Simulation summary

With r2SCAN, we obtain for an O atom (bonded to 1 In, 1 Ga and 2 Zn; 2.64 Å from the defect) at an O vacancy with one H 3.4 Å away (charge -1; as H on metal; the missing O was bonded to 2 Ga and 2 Zn; the metals nearest to the vacant site are Zn at 1.3 Å, Zn at 1.6 Å, Ga at 2.3 Å, In at 2.8 Å and Ga at 3.2 Å) in amorphous InGaZnO4 quenched at 3 K/ps (remark: not checked against measurements; a learned potential made the glass; it may ionize in a larger cell; metals trap two of the electrons, and in HSE06 such forms are almost never as stable as charge +1; without the cell's charged background, about 0.2 eV higher per unit of positive charge; with the core hole its sign may differ) an O 1s XPS binding energy shift (initial-state approximation) referenced to the mean of all O sites in the defect-free film of 0.05 eV and an initial-state O 1s core-level binding energy shift relative to the same atom in the defect-free structure of -0.11 eV.

With r2SCAN, we obtain for an O atom (bonded to 3 In; 2.95 Å from the defect) at interstitial H (charge -1; as H on metal; nearest metals In at 1.9 Å, In at 1.9 Å, In at 2.3 Å, In at 3.0 Å and Zn at 3.6 Å) in amorphous In-Zn-O with In:Zn = 5:1 (remark: not checked against measurements; a learned potential made the glass; usually not the lowest form at this charge; without the cell's charged background, about 0.2 eV higher per unit of positive charge; with the core hole its sign may differ) an O 1s XPS binding energy shift (initial-state approximation) referenced to the mean of all O sites in the defect-free film of -0.57 eV and an initial-state O 1s core-level binding energy shift relative to the same atom in the defect-free structure of -0.08 eV.

With r2SCAN, we obtain for an O atom (bonded to 4 In; 2.59 Å from the defect) at an O vacancy (charge 0; the missing O was bonded to 4 In; nearest metals In at 1.7 Å, In at 2.0 Å, In at 2.3 Å, In at 2.7 Å and In at 3.4 Å) in In2O3 in the amorphous phase (remark: not checked against measurements; a learned potential made the glass; with the core hole its sign may differ) an O 1s XPS binding energy shift (initial-state approximation) referenced to the mean of all O sites in the defect-free film of 0.48 eV and an initial-state O 1s core-level binding energy shift relative to the same atom in the defect-free structure of 0.19 eV.

With r2SCAN, we obtain for an O atom (bonded to 1 In and 2 Ga; 2.85 Å from the defect) at interstitial H (charge -1; as a hydroxyl; nearest metals Ga at 2.4 Å, Zn at 2.5 Å, Ga at 2.8 Å, In at 2.8 Å and Zn at 3.0 Å) in a-In–Ga–Zn–O with cation ratio In:Ga:Zn = 1:4:1 (remark: not checked against measurements; a learned potential made the glass; metals trap two of the electrons, and in HSE06 such forms are almost never as stable as charge +1; without the cell's charged background, about 0.2 eV higher per unit of positive charge; with the core hole its sign may differ) an O 1s XPS binding energy shift (initial-state approximation) referenced to the mean of all O sites in the defect-free film of -0.38 eV and an initial-state O 1s core-level binding energy shift relative to the same atom in the defect-free structure of 0.05 eV.

With r2SCAN, we obtain for an O atom (bonded to 2 In and 1 Ga; to 3 In and 1 Ga without the defect; 3.95 Å from the defect) at an O vacancy with one H 2.6 Å away (charge -1; as H on metal; the missing O was bonded to 2 In and 1 Ga; the metals nearest to the vacant site are In at 1.4 Å, In at 1.9 Å, Ga at 2.2 Å, In at 3.4 Å and In at 3.4 Å) in amorphous In-Ga oxide (In:Ga = 2:1) (remark: not checked against measurements; a learned potential made the glass; metals trap two of the electrons, and in HSE06 such forms are almost never as stable as charge +1; without the cell's charged background, about 0.2 eV higher per unit of positive charge; with the core hole its sign may differ) an O 1s XPS binding energy shift (initial-state approximation) referenced to the mean of all O sites in the defect-free film of 0.17 eV and an initial-state O 1s core-level binding energy shift relative to the same atom in the defect-free structure of 0.11 eV.

With r2SCAN, we obtain for an O atom (bonded to 1 In, 1 Ga and 1 Zn; 3.71 Å from the defect) at an O vacancy (charge +2; the missing O was bonded to 1 In and 2 Ga; nearest metals In at 1.9 Å, Ga at 2.5 Å, Ga at 2.6 Å, Ga at 3.0 Å and Ga at 3.3 Å) in a-In–Ga–Zn–O with cation ratio In:Ga:Zn = 2:3:1 (remark: not checked against measurements; a learned potential made the glass; without the cell's charged background, about 0.2 eV higher per unit of positive charge; with the core hole its sign may differ) an O 1s XPS binding energy shift (initial-state approximation) referenced to the mean of all O sites in the defect-free film of 0.35 eV and an initial-state O 1s core-level binding energy shift relative to the same atom in the defect-free structure of 0.09 eV.

With r2SCAN, we obtain for an O atom (bonded to 1 In, 1 Ga and 2 Zn; 3.99 Å from the defect) at interstitial H (charge -1; as H on metal; nearest metals Zn at 1.6 Å, Ga at 1.8 Å, Zn at 2.9 Å, Ga at 3.0 Å and Ga at 3.3 Å) in a-In–Ga–Zn–O with cation ratio In:Ga:Zn = 1:1:2 (remark: not checked against measurements; a learned potential made the glass; usually not the lowest form at this charge; includes a lasting rearrangement of the glass; without the cell's charged background, about 0.2 eV higher per unit of positive charge; with the core hole its sign may differ) an O 1s XPS binding energy shift (initial-state approximation) referenced to the mean of all O sites in the defect-free film of 0.35 eV and an initial-state O 1s core-level binding energy shift relative to the same atom in the defect-free structure of -0.46 eV.

Calculations on an O atom (bonded to 2 In and 1 Zn; 3.71 Å from the defect) at an O vacancy (charge 0; the missing O was bonded to 1 In and 3 Zn; nearest metals In at 1.8 Å, Zn at 1.9 Å, Zn at 2.1 Å, Zn at 2.7 Å and Zn at 3.7 Å) in a-In–Ga–Zn–O with cation ratio In:Ga:Zn = 5:1:6 with r2SCAN (remark: not checked against measurements; a learned potential made the glass; with the core hole its sign may differ) yield an O 1s XPS binding energy shift (initial-state approximation) referenced to the mean of all O sites in the defect-free film of -0.29 eV and an initial-state O 1s core-level binding energy shift relative to the same atom in the defect-free structure of -0.25 eV.

With r2SCAN, we obtain for an O atom (bonded to 2 In and 1 Zn; to 3 In and 1 Zn without the defect; 3.96 Å from the defect) at an O vacancy holding one H (charge -1; as H on metal; the missing O was bonded to 2 In and 1 Ga; nearest metals Ga at 1.9 Å, In at 2.3 Å, In at 2.3 Å, In at 3.3 Å and In at 3.5 Å) in a-In–Ga–Zn–O with cation ratio In:Ga:Zn = 3:2:1 (remark: not checked against measurements; a learned potential made the glass; it may ionize in a larger cell; metals trap two of the electrons, and in HSE06 such forms are almost never as stable as charge +1; without the cell's charged background, about 0.2 eV higher per unit of positive charge; with the core hole its sign may differ) an O 1s XPS binding energy shift (initial-state approximation) referenced to the mean of all O sites in the defect-free film of -0.25 eV and an initial-state O 1s core-level binding energy shift relative to the same atom in the defect-free structure of -0.37 eV.

Calculations on an O atom (bonded to 2 In and 1 Ga; 3.09 Å from the defect) at interstitial H (charge -1; as a hydroxyl; nearest metals Zn at 2.4 Å, In at 2.5 Å, Zn at 2.7 Å, In at 2.9 Å and In at 3.0 Å) in a-In–Ga–Zn–O with cation ratio In:Ga:Zn = 2:1:2 with r2SCAN (remark: not checked against measurements; a learned potential made the glass; it may ionize in a larger cell; metals trap two of the electrons, and in HSE06 such forms are almost never as stable as charge +1; without the cell's charged background, about 0.2 eV higher per unit of positive charge; with the core hole its sign may differ) yield an O 1s XPS binding energy shift (initial-state approximation) referenced to the mean of all O sites in the defect-free film of 0.29 eV and an initial-state O 1s core-level binding energy shift relative to the same atom in the defect-free structure of -0.23 eV.

With r2SCAN, we obtain for an O atom (bonded to 3 In; to 4 In without the defect; 1.60 Å from the defect) at interstitial H (charge +1; as a hydroxyl; nearest metals In at 2.6 Å, In at 2.6 Å, In at 2.6 Å, In at 2.8 Å and In at 3.2 Å) in amorphous In-Ga-O with In:Ga = 3:1 (remark: not checked against measurements; a learned potential made the glass; includes a lasting rearrangement of the glass; without the cell's charged background, about 0.2 eV higher per unit of positive charge; with the core hole its sign may differ) an O 1s XPS binding energy shift (initial-state approximation) referenced to the mean of all O sites in the defect-free film of -0.15 eV and an initial-state O 1s core-level binding energy shift relative to the same atom in the defect-free structure of -0.07 eV.

With r2SCAN, we obtain for an O atom (bonded to 2 Ga and 1 Zn; 3.55 Å from the defect) at an O vacancy (charge +2; the missing O was bonded to 2 Ga and 1 Zn; nearest metals Ga at 1.9 Å, Ga at 2.1 Å, Zn at 2.5 Å, Ga at 3.4 Å and Ga at 3.5 Å) in amorphous Ga-Zn-O with Ga:Zn = 2:1 (remark: not checked against measurements; a learned potential made the glass; without the cell's charged background, about 0.2 eV higher per unit of positive charge; with the core hole its sign may differ) an O 1s XPS binding energy shift (initial-state approximation) referenced to the mean of all O sites in the defect-free film of 0.07 eV and an initial-state O 1s core-level binding energy shift relative to the same atom in the defect-free structure of 0.23 eV.

Calculations on an O atom (bonded to 2 In and 2 Zn; 3.55 Å from the defect) at an O vacancy holding two H (charge 0; as two H on metals; the missing O was bonded to 1 In, 1 Ga and 2 Zn; nearest metals Ga at 1.6 Å, Zn at 1.9 Å, In at 2.5 Å, Zn at 2.7 Å and Zn at 3.4 Å) in a-In–Ga–Zn–O with cation ratio In:Ga:Zn = 4:2:3 with r2SCAN (remark: not checked against measurements; a learned potential made the glass; with the core hole its sign may differ) yield an O 1s XPS binding energy shift (initial-state approximation) referenced to the mean of all O sites in the defect-free film of 0.01 eV and an initial-state O 1s core-level binding energy shift relative to the same atom in the defect-free structure of -0.32 eV.

Calculations on an O atom (bonded to 1 In, 1 Ga and 1 Zn; 3.34 Å from the defect) at interstitial H (charge -1; as a hydroxyl; nearest metals Zn at 2.4 Å, Zn at 2.4 Å, Ga at 2.6 Å, In at 2.7 Å and Ga at 3.0 Å) in a-In–Ga–Zn–O with cation ratio In:Ga:Zn = 1:3:6 with r2SCAN (remark: not checked against measurements; a learned potential made the glass; metals trap two of the electrons, and in HSE06 such forms are almost never as stable as charge +1; includes a lasting rearrangement of the glass; without the cell's charged background, about 0.2 eV higher per unit of positive charge; with the core hole its sign may differ) yield an O 1s XPS binding energy shift (initial-state approximation) referenced to the mean of all O sites in the defect-free film of -0.47 eV and an initial-state O 1s core-level binding energy shift relative to the same atom in the defect-free structure of -0.63 eV.

With r2SCAN, we obtain for an O atom (bonded to 2 Ga and 1 Zn; to 2 Ga and 2 Zn without the defect; 2.07 Å from the defect) at an O vacancy (charge +2; the missing O was bonded to 2 Ga and 1 Zn; nearest metals Zn at 2.1 Å, Ga at 2.3 Å, Ga at 2.9 Å, Ga at 3.0 Å and Zn at 3.7 Å) in a-In–Ga–Zn–O with cation ratio In:Ga:Zn = 1:2:1 (remark: not checked against measurements; a learned potential made the glass; without the cell's charged background, about 0.2 eV higher per unit of positive charge; with the core hole its sign may differ) an O 1s XPS binding energy shift (initial-state approximation) referenced to the mean of all O sites in the defect-free film of 0.20 eV and an initial-state O 1s core-level binding energy shift relative to the same atom in the defect-free structure of 0.20 eV.

Calculations on an O atom (bonded to 3 Ga; 2.89 Å from the defect) at an O vacancy (charge +2; the missing O was bonded to 3 Ga; nearest metals Ga at 1.6 Å, Ga at 2.2 Å, Ga at 2.6 Å, Ga at 3.3 Å and Ga at 3.4 Å) in amorphous Ga-Zn-O with Ga:Zn = 5:1 with r2SCAN (remark: not checked against measurements; a learned potential made the glass; includes a lasting rearrangement of the glass; without the cell's charged background, about 0.2 eV higher per unit of positive charge; with the core hole its sign may differ) yield an O 1s XPS binding energy shift (initial-state approximation) referenced to the mean of all O sites in the defect-free film of 0.29 eV and an initial-state O 1s core-level binding energy shift relative to the same atom in the defect-free structure of 0.01 eV.

Calculations on an O atom (bonded to 4 In; 2.28 Å from the defect) at an O vacancy (charge +2; the missing O was bonded to 4 In; nearest metals In at 2.1 Å, In at 2.3 Å, In at 2.5 Å, In at 2.6 Å and In at 3.3 Å) in amorphous In-Zn oxide (In:Zn = 2:1) with r2SCAN (remark: not checked against measurements; a learned potential made the glass; without the cell's charged background, about 0.2 eV higher per unit of positive charge; with the core hole its sign may differ) yield an O 1s XPS binding energy shift (initial-state approximation) referenced to the mean of all O sites in the defect-free film of 0.62 eV and an initial-state O 1s core-level binding energy shift relative to the same atom in the defect-free structure of 0.64 eV.

Calculations on an O atom (bonded to 1 In and 3 Zn; to 4 Zn without the defect; 3.04 Å from the defect) at an O vacancy holding two H (charge 0; as two H on metals; the missing O was bonded to 1 Ga and 3 Zn; nearest metals Zn at 1.9 Å, Zn at 2.0 Å, Zn at 2.5 Å, Ga at 3.2 Å and Zn at 3.3 Å) in a-In–Ga–Zn–O with cation ratio In:Ga:Zn = 2:1:3 with r2SCAN (remark: not checked against measurements; a learned potential made the glass; with the core hole its sign may differ) yield an O 1s XPS binding energy shift (initial-state approximation) referenced to the mean of all O sites in the defect-free film of -0.42 eV and an initial-state O 1s core-level binding energy shift relative to the same atom in the defect-free structure of -0.21 eV.

Calculations on an O atom (bonded to 2 In and 2 Zn; to 1 In and 3 Zn without the defect; 3.75 Å from the defect) at interstitial H (charge -1; as a hydroxyl; nearest metals Zn at 2.5 Å, Zn at 2.5 Å, In at 2.7 Å, In at 2.9 Å and Zn at 3.0 Å) in amorphous In-Zn oxide (In:Zn = 1:2) with r2SCAN (remark: not checked against measurements; a learned potential made the glass; it may ionize in a larger cell; metals trap two of the electrons, and in HSE06 such forms are almost never as stable as charge +1; includes a lasting rearrangement of the glass; without the cell's charged background, about 0.2 eV higher per unit of positive charge; with the core hole its sign may differ) yield an O 1s XPS binding energy shift (initial-state approximation) referenced to the mean of all O sites in the defect-free film of -0.07 eV and an initial-state O 1s core-level binding energy shift relative to the same atom in the defect-free structure of -0.37 eV.

With r2SCAN, we obtain for an O atom (bonded to 1 Ga and 2 Zn; 3.24 Å from the defect) at interstitial H (charge +1; as a hydroxyl; nearest metals Zn at 2.4 Å, In at 2.5 Å, Zn at 2.5 Å, In at 2.6 Å and Zn at 2.7 Å) in amorphous In-Ga-Zn oxide (In:Ga:Zn = 1:1:4) (remark: not checked against measurements; a learned potential made the glass; includes a lasting rearrangement of the glass; without the cell's charged background, about 0.2 eV higher per unit of positive charge; with the core hole its sign may differ) an O 1s XPS binding energy shift (initial-state approximation) referenced to the mean of all O sites in the defect-free film of 0.12 eV and an initial-state O 1s core-level binding energy shift relative to the same atom in the defect-free structure of 0.00 eV.

With r2SCAN, we obtain for an O atom (bonded to 1 In and 2 Ga; 3.22 Å from the defect) at an O vacancy (charge +2; the missing O was bonded to 3 Ga; nearest metals Ga at 1.8 Å, Ga at 2.3 Å, Ga at 2.4 Å, Ga at 2.5 Å and In at 3.5 Å) in amorphous In-Ga oxide (In:Ga = 1:5) (remark: not checked against measurements; a learned potential made the glass; without the cell's charged background, about 0.2 eV higher per unit of positive charge; with the core hole its sign may differ) an O 1s XPS binding energy shift (initial-state approximation) referenced to the mean of all O sites in the defect-free film of 0.43 eV and an initial-state O 1s core-level binding energy shift relative to the same atom in the defect-free structure of 0.22 eV.

With r2SCAN, we obtain for an O atom (bonded to 1 In and 2 Ga; to 2 In and 2 Ga without the defect; 3.06 Å from the defect) at interstitial H (charge +1; as a hydroxyl; nearest metals In at 2.5 Å, Ga at 2.7 Å, In at 2.7 Å, In at 2.8 Å and Ga at 2.9 Å) in amorphous In-Ga oxide (In:Ga = 1:1) (remark: not checked against measurements; a learned potential made the glass; without the cell's charged background, about 0.2 eV higher per unit of positive charge; with the core hole its sign may differ) an O 1s XPS binding energy shift (initial-state approximation) referenced to the mean of all O sites in the defect-free film of 0.29 eV and an initial-state O 1s core-level binding energy shift relative to the same atom in the defect-free structure of 0.01 eV.

With r2SCAN, we obtain for an O atom (bonded to 4 In; 3.53 Å from the defect) at interstitial H (charge +1; as a hydroxyl; nearest metals In at 2.6 Å, Ga at 2.7 Å, In at 2.7 Å, In at 3.3 Å and In at 3.4 Å) in a-In–Ga–Zn–O with cation ratio In:Ga:Zn = 10:1:1 (remark: not checked against measurements; a learned potential made the glass; includes a lasting rearrangement of the glass; without the cell's charged background, about 0.2 eV higher per unit of positive charge; with the core hole its sign may differ) an O 1s XPS binding energy shift (initial-state approximation) referenced to the mean of all O sites in the defect-free film of -0.56 eV and an initial-state O 1s core-level binding energy shift relative to the same atom in the defect-free structure of -0.01 eV.

With r2SCAN, we obtain for an O atom (bonded to 1 In and 3 Zn; 3.00 Å from the defect) at interstitial H (charge -1; as H on metal; nearest metals Zn at 1.6 Å, Zn at 1.6 Å, Zn at 2.6 Å, Zn at 2.7 Å and Zn at 2.9 Å) in amorphous In-Zn-O with In:Zn = 1:5 (remark: not checked against measurements; a learned potential made the glass; the structure isn't a minimum in HSE06; usually not the lowest form at this charge; includes a lasting rearrangement of the glass; without the cell's charged background, about 0.2 eV higher per unit of positive charge; with the core hole its sign may differ) an O 1s XPS binding energy shift (initial-state approximation) referenced to the mean of all O sites in the defect-free film of 0.29 eV and an initial-state O 1s core-level binding energy shift relative to the same atom in the defect-free structure of -0.23 eV.